- Pb4Ge3Sn in R3m: r2SCAN+SOC formation energy 0.18 eV/atom